DFT results

* SnO (Pmn21, #31): r2SCAN and r2SCAN+rVV10 frequency of the highest polar LO mode 629 cm^-1
* ScGe2TaO8 (I-4m2, #119): r²SCAN frequency of the highest polar LO mode 913 cm^-1